DFT results

| Compound | Space group | Method | Result |
|---|---|---|---|
| Al2BaTe4 | P4/nbm, tetragonal | r2SCAN+rVV10 | pressure coefficient of the mean refractive index 47.78 10⁻³ per GPa; maximum stress-optic coefficient 30.3 per TPa; maximum M2 (longitudinal acoustic mode) 77.96 10⁻¹⁵ s³/kg; largest Brillouin scattering figure of merit n⁷p²/ρv 1611.8 10⁻⁹ m² s/kg |
| Cs2TeSeS | Cc, monoclinic | r2SCAN+rVV10 | pressure coefficient of the mean refractive index 129.96 10⁻³ per GPa; maximum stress-optic coefficient 164.49 per TPa; maximum M2 (longitudinal acoustic mode) 1460.3 10⁻¹⁵ s³/kg; largest Brillouin scattering figure of merit n⁷p²/ρv 9594 10⁻⁹ m² s/kg |
| scheelite-type ZnCaF4 | - | r²SCAN | pressure coefficient of the mean refractive index 2.94 10⁻³ per GPa; maximum M2 (longitudinal acoustic mode) 0.87 10⁻¹⁵ s³/kg; largest Brillouin scattering figure of merit n⁷p²/ρv 33.3 10⁻⁹ m² s/kg |
| Sr2AsCl | R-3m | r2SCAN+rVV10 | pressure coefficient of the mean refractive index 27.77 10⁻³ per GPa; maximum stress-optic coefficient 20.24 per TPa; maximum M2 (longitudinal acoustic mode) 58.1 10⁻¹⁵ s³/kg |